Computed values

Task: estimate the r2SCAN+U+rVV10 and HSE06 result for FeSn2B2O6 in No. 12.
Answer: wavenumber of the most intense infrared band 1295 cm^-1, band strength A of the most intense IR absorption 3422 km/mol, total infrared intensity 8891 km/mol and ωLO,max 1404 cm^-1

Task: estimate the r2SCAN+rVV10 and r2SCAN result for Sn2Ca5As6 in No. 55.
Answer: wavenumber of the most intense infrared band 186 cm^-1, band strength A of the most intense IR absorption 847 km/mol, total infrared intensity 4396 km/mol and ωLO,max 258 cm^-1

Q: What does r2SCAN+rVV10 and r2SCAN give for CdI2-type anhydrous magnesium chloride?
A: The wavenumber of the most intense infrared band is 254 cm^-1, the band strength A of the most intense IR absorption is 550 km/mol, the total infrared intensity is 680 km/mol and the ωLO,max is 401 cm^-1.

Task: estimate the r²SCAN result for Zn2SrBaF8 in No. 82.
Answer: wavenumber of the most intense infrared band 425 cm^-1, band strength A of the most intense IR absorption 686 km/mol, total infrared intensity 2485 km/mol and ωLO,max 502 cm^-1